r2SCAN ΔSCF on r2SCAN+rVV10 geometries predicts that a surface Hf atom (bonded to 6 O, and to N of the adsorbate; 1.8 Å below the adsorbate-free surface's top heavy atom) beside the adsorbed product of the step O-Sn(NMe2)3* + H2O → O-Sn(NMe2)2(OH)* + HNMe2 (earlier: Sn(NMe2)4 binds at O-H and loses NMe2 as HNMe2) on hydroxylated monoclinic HfO2(-111), with 2.3 terminal OH and 2.3 bridging OH per nm² (coverage 0.76 per nm²) (remark: its lab check passed, but had no case like this; the product may have lower forms; less sure for a transition metal in a compound) has a XPS chemical shift of Hf 4f7/2 from the substrate component of 0.09 eV, a Hf 4f7/2 XPS shift due to initial-state effects, measured from the substrate's own peak of 0.08 eV and a final-state term of ΔEB(Hf 4f7/2) relative to the substrate peak of 0.01 eV.